When the etch step *Ga + *NH + HF(g) + H2O(g) → *Ga-F + *NH-H + H2O(g) (HF splitting its H-F bond over Ga and NH, with H2O as the proton's relay) on GaN(10-10) passivated with a single OH on every outermost Ga and a single H on every outermost N (periodic slab with a lateral area of 0.99 nm²) is calculated with HSE06-D3(BJ)//r2SCAN+rVV10 (remark: not checked against measurements; a higher saddle may lie on the way; other bonds change too; the saddle may be that of another motion), the reaction barrier measured from the adsorbed initial state is 1.07 eV, the E$_{TS}$ (relative to separated reactants) is -0.16 eV and the reverse activation barrier measured from an intermediate state is 1.36 eV.
We ran HSE06-D3(BJ)//r2SCAN+rVV10 on the ligand transfer F* + SOCl2 → Cl* + SOFCl, which hands Cl to a top Zn atom (originally bonded to 5 F) on ZnF$_2$(110) slab (lateral cell area of 1.65 nm²) (remark: r2SCAN+rVV10 missed its lab check on barriers; a lower path may exist) and found that its reaction barrier with respect to the adsorbed reactant is 0.84 eV, its E$_{TS}$ relative to the separated reactants is -0.06 eV and its reverse activation energy from the adsorbed products is 0.32 eV.
When the etch step (*Ge)SiBr3 + HF(g) → *GeH + SiBr3F(g) (HF breaking the last Si-Ge back bond) on H-terminated Ge(111) (one H per surface Ge atom) (periodic slab with a lateral area of 1.25 nm²) is calculated with RPBE//r2SCAN+rVV10 (remark: r2SCAN+rVV10 missed its lab check on barriers), the reaction barrier measured from the adsorbed initial state is 1.87 eV, the E$_{TS}$ (relative to separated reactants) is 1.86 eV and the reverse activation energy relative to the adsorbed products is 2.93 eV.
When the etch step F2(g) → F (on a further Ge) + F (on a further Si), with the surface's Si-Ge and Ge-F parted, and Ge-F formed (the first reaction of F2 near the Si-Si back bond of (*Si)SiF3; once the site has reacted with 2 F2) on Si$_{0.5}$Ge$_{0.5}$(100)-(2×1), with one F on each dimer atom (near the site: one Si atom starts bonded to Si at 2.34, Si at 2.36, Si at 2.38, Ge at 2.40 Å, 1.22 nm² cell) is calculated with r2SCAN+rVV10 (remark: this method missed its lab check on barriers; another bond may react more easily; one random arrangement of the alloy; the saddle may be that of another motion), the reaction barrier with respect to the adsorbed reactant is 0.05 eV, the E$_{TS}$ relative to the separated reactants is -0.18 eV, the activation energy of the reverse reaction is 5.93 eV and the E$_a$,overall (largest rise from any state to a later one) is 0.05 eV.
When the reaction Ga(CH3)3(g) → Ga(CH3)2* + CH3* (dissociative adsorption; Ga(CH3)2 goes to the N atom and CH3 to the Al atom) at two top atoms that face each other across a trough (bare Al and bare N) on clean AlN(10-10) surface (1.23 nm² slab cell) is calculated with RPBE//r2SCAN+rVV10 (remark: r2SCAN+rVV10 missed its lab check on barriers; a higher saddle may lie on the way; the saddle covers only a later part of the step; the saddle may be that of another motion), the activation energy relative to the initial point of the path is 0.06 eV and the TS energy vs. separated reactants is -0.70 eV.
When the etch step (*O)3Si(OCH3) + H2O(g) → (*O)2Si(OCH3)(OH) + *OH (H2O breaking the Si-O back bond) on α-cristobalite SiO$_2$(101) with 4.9 OCH$_3$ per 100 Å² (periodic slab with a lateral area of 1.63 nm²) is calculated with HSE06-D3(BJ)//r2SCAN+rVV10 (remark: r2SCAN+rVV10 missed its lab check on barriers), the reaction barrier measured from the adsorbed initial state is 1.80 eV, the E$_{TS}$ (relative to separated reactants) is 1.41 eV and the reverse barrier height is 1.09 eV.
We ran RPBE//r2SCAN+rVV10 on the reaction N-SiH2(NHtBu)* + NH2 → N-SiH(NHtBu)* + NH3 (hydrogen abstraction by a radical; following N-H* + SiH2(NHtBu)2 → N-SiH2(NHtBu)* + tBuNH2; the grafted Si is bonded to one NH of the surface) on β-Si$_3$N$_4$(0001) with respective NH$_2$ and NH surface densities of 6.0 and 6.0 nm⁻² (periodic cell with a 1.50 nm² cross section) (remark: not checked against measurements) and found that its ΔE‡ relative to the adsorbed reactants is -0.05 eV, its energy of the transition state with respect to the infinitely separated reactants is -0.05 eV, its reverse activation energy relative to the adsorbed products is 0.86 eV and its overall energy barrier including desorption (largest rise from any state to a subsequent one) is 0.00 eV.
When the etch step (*Si)GeBr3 + H(g) → *Si• + GeHBr3(g) (H• breaking the last Ge-Si back bond, from the Ge side) on Si(111) with one H on each top Si atom (lateral cell area of 1.15 nm²) is calculated with rev-vdW-DF2//r2SCAN+rVV10 (remark: r2SCAN+rVV10 missed its lab check on barriers; semilocal DFT tends to lower or remove radicals' barriers), the energy barrier referenced to an intermediate is 0.23 eV and the E$_{TS}$ relative to the separated reactants is 0.08 eV.
We ran r2SCAN+rVV10 on the reaction Co(C5H5)(CO)* → Co(C5H5)* + CO* (further dissociation; following CoCp(CO)2 → Co(C5H5)(CO)* + CO*; the grafted Co is bonded to four Co of the surface) on clean (0001) surface of Co (0.84 nm² slab cell) (remark: not checked against measurements) and found that its ΔE‡ is 0.31 eV and its activation energy of the reverse reaction starting from an intermediate is 0.42 eV.
We ran PBE0-D3(BJ) on r2SCAN+rVV10 geometries on the reaction Ge-Ge + H2S → Ge-SH + H-Ge of one molecule with one Ge-Ge bond in GeSe with an amorphous structure (at one 2.6 Å bond selected for low transition-state energy, attacked Ge coordinated by 2 Se and 1 Ge, leaving Ge by 2 Se and 2 Ge, its other bonds at 103°, 110° and 127° to the breaking bond) (remark: barely checked against measurements; a learned potential made the glass; other bonds change too; probably about 0.2 eV too low, to judge by coupled cluster on molecules) and found that its activation barrier ΔE‡ referenced to the molecule's most stable precursor state at the bond is 0.50 eV.
When the reaction N-H* + TiCl4 → N-TiCl3* + HCl (first ligand exchange) on TiN(111), with a full layer of NH in the places of the next N (0.93 nm² slab cell) is calculated with rev-vdW-DF2//r2SCAN+rVV10 (remark: r2SCAN+rVV10 missed its lab check on barriers; a higher saddle may lie on the way; a lower path may exist), the activation energy (largest minimum-to-saddle rise) is 1.03 eV, the TS energy vs. separated reactants is 0.14 eV and the barrier of the reverse reaction, largest rise from a local minimum to a saddle point is 0.94 eV.
When the reaction Ta-O + H2S → Ta-SH + H-O of one molecule with one Ta-O bond in Ta$_2$O$_5$ with an amorphous structure (via the lowest-energy TS located among the bonds studied) is calculated with rev-vdW-DF2 on r2SCAN+rVV10 geometries (remark: barely checked against measurements; a learned potential made the glass; probably about 0.2 eV too low, to judge by coupled cluster on molecules; the search is unsure in glasses with a metal; not counting bonds whose product is barely a minimum; the attacked bond doesn't fully break; a higher saddle may lie on the way; includes the molecule's move from another atom, where it may react more easily), the activation barrier ΔE‡ referenced to the molecule's most stable precursor state at the bond is 0.76 eV.
We ran rev-vdW-DF2//r2SCAN+rVV10 on the reaction NH3 → NH2* + H* (dissociative adsorption) on clean (111) surface of Ag (1.15 nm² slab cell) (remark: r2SCAN+rVV10 missed its lab check on barriers) and found that its activation energy with respect to the adsorbed reactant is 2.17 eV, its TS energy vs. separated reactants is 1.68 eV and its activation energy of the reverse reaction is 0.69 eV.
When the reaction Si-Si + H2 → Si-H + H-Si of one molecule with one Si-Si bond in amorphous Si$_{40}$O$_{70}$ cell representing SiOₓ at x = 1.75 (via the lowest-energy TS located among the bonds studied) is calculated with r2SCAN on r2SCAN+rVV10 geometries (remark: barely checked against measurements; the glass is a bond-switching model; probably about 0.2 eV too low, to judge by coupled cluster on molecules), the activation barrier ΔE‡ referenced to the molecule's most stable precursor state at the bond is 2.36 eV.
When the reaction O-H* + O-HfCl3* → (O)2HfCl2* + HCl (later ligand exchange; following O-H* + HfCl4 → O-HfCl3* + HCl; the grafted Hf is bonded to one O and one OH of the surface) on a-HfO$_2$ surface, OH coverage 6.7 nm⁻² (1.19 nm² slab cell) is calculated with r2SCAN+rVV10 (remark: this method missed its lab check on barriers; a higher saddle may lie on the way; may be largely strain; one patch of a glass that a learned potential made), the ΔE‡ is 0.96 eV, the reverse activation energy from the adsorbed products is 0.23 eV and the overall energy barrier including desorption (largest rise from any state to a later one) is 1.18 eV.
We ran rev-vdW-DF2 on r2SCAN+rVV10 geometries on the reaction Ge-Se + HF → Ge-F + H-Se of one molecule with one Ge-Se bond in amorphous GeSe2 (mean over 3 typical bonds) (remark: barely checked against measurements; a learned potential made the glass; probably about 0.2 eV too low, to judge by coupled cluster on molecules; a higher saddle may lie on the way) and found that its activation barrier ΔE‡ referenced to the molecule's most stable precursor state at the bond is 1.24 eV.
We ran RPBE//r2SCAN+rVV10 on the etch step (*NH)2(*O)Si(OH) + HF(g) → (*NH)2SiF(OH) + *OH (HF breaking the Si-O back bond, with a neighbouring group of the surface as the proton's relay) on amorphous Si$_2$N$_2$O with 1.7 × 10¹⁴ NH$_2$/cm², 3.4 × 10¹⁴ OH/cm² and 3.4 × 10¹⁴ NH/cm² (at the silicon atom that originally has 1.62 and 1.66 Å Si-O bonds and 1.70 and 1.73 Å Si-N bonds, losing the 1.66 Å bond, 1.18 nm² per cell) (remark: r2SCAN+rVV10 missed its lab check on barriers; a higher saddle may lie on the way; its edge-sharing tetrahedra may be unusually reactive; one patch of a glass that a learned potential made; one site of one small amorphous model; the saddle covers only a later part of the step; the surface is metastable, as it has a lower form) and found that its reaction barrier measured from the adsorbed initial state is 2.50 eV.
We ran rev-vdW-DF2//r2SCAN+rVV10 on the reaction InMe3 → InMe2* + Me* (dissociative adsorption) on clean (110) surface of Ta (1.23 nm² slab cell) (remark: r2SCAN+rVV10 missed its lab check on barriers) and found that its activation energy with respect to the adsorbed reactant is 0.01 eV, its TS energy vs. separated reactants is -2.03 eV and its activation energy of the reverse reaction is 0.97 eV.
When the reaction H2S → SH* + H* (dissociative adsorption) on bare GaAs(110) surface (1.35 nm² slab cell) is calculated with RPBE//r2SCAN+rVV10 (remark: r2SCAN+rVV10 missed its lab check on barriers), the activation energy with respect to the adsorbed reactant is 0.95 eV, the TS energy vs. separated reactants is 0.71 eV and the activation energy of the reverse reaction is 1.03 eV.
We ran rev-vdW-DF2//r2SCAN+rVV10 on the etch step CH3F(g) → CH3 (on 1 Al) + F (on 1 Al) (CH3F breaking its C-F bond) on bare Al(111) (1.10 nm² cell) (remark: not checked against measurements) and found that its reaction barrier with respect to the adsorbed reactant is 0.55 eV, its E$_{TS}$ relative to the separated reactants is 0.37 eV, its activation energy of the reverse reaction is 2.38 eV and its E$_a$,overall (largest rise from any state to a later one) is 0.55 eV.
We ran rev-vdW-DF2 on r2SCAN+rVV10 geometries on the reaction Mg-O + NH3 → Mg-NH2 + H-O of one molecule with one Mg-O bond in CaMgSi$_2$O$_6$ with an amorphous structure (at one 2.19 Å bond picked as typical, with the attacked Mg bonded to 6 O, and the leaving O to 1 Si, 2 Mg and 1 Ca at angles of 93°, 113° and 138° to the bond) (remark: barely checked against measurements; a learned potential made the glass; other bonds change too; probably about 0.2 eV too low, to judge by coupled cluster on molecules; the search is unsure in glasses with a metal; includes the molecule's move from another atom, where it may react more easily) and found that its activation barrier ΔE‡ referenced to the molecule's most stable precursor state at the bond is 1.82 eV.
When the reaction Ga(CH3)3(g) + H* → Ga(CH3)2* + CH4(g) (exchange with a surface group; the two bonds swap partners) at a surface Sn atom next to Ge on H/Ge(001)-(2×1) (2.56 nm² slab cell) is calculated with r2SCAN+rVV10 (remark: not checked against measurements), the activation energy with respect to the adsorbed reactant is 0.77 eV, the TS energy vs. separated reactants is 0.21 eV, the reverse activation energy from the adsorbed products is 1.64 eV and the overall energy barrier including desorption (largest rise from any state to a later one) is 0.77 eV.
We ran rev-vdW-DF2//r2SCAN+rVV10 on the reaction O-H* + Sn(OMe)4 → O-Sn(OMe)3* + MeOH (first ligand exchange) on hydroxylated rutile SnO$_2$(110) at terminal and bridging OH coverages of 4.7 and 4.7 per nm² (1.29 nm² slab cell) (remark: r2SCAN+rVV10 missed its lab check on barriers; a barrierless path may exist; a lower path may exist; other bonds change too; sensitive to the slab's thickness) and found that its activation energy with respect to the adsorbed reactant is 0.42 eV, its TS energy vs. separated reactants is -1.12 eV, its reverse activation energy from the adsorbed products is 0.02 eV and its overall energy barrier including desorption (largest rise from any state to a later one) is 1.06 eV.
We ran RPBE//r2SCAN+rVV10 on the etch step (*Sb)2(*SbCl)GaCl → the surface without it + GaCl(g) (GaCl leaving; once the site has reacted with 1 Cl2) on bare GaSb(110) (1.58 nm² cell) (remark: not checked against measurements; it's only for a move to another site; the saddle may be that of another motion) and found that its kinetic barrier is 1.36 eV, its reverse activation energy from the adsorbed products is 0.90 eV and its overall barrier including desorption (largest rise from any state to a later one) is 1.36 eV.